Calculated properties

Compound  Symmetry  Theory  Remark  Energy relative to the composition-weighted average of NiO$_2$ and PtO$_2$ in their P$\bar{3}$m1 forms [meV/atom]
PtNiO$_4$  P2/m  r2SCAN+rVV10  doubtful: it includes the strain energy of another functional's geometry  28.41
Ni3PtO8  P-3m1  r2SCAN+rVV10  doubtful: it includes the strain energy of another functional's geometry  23.74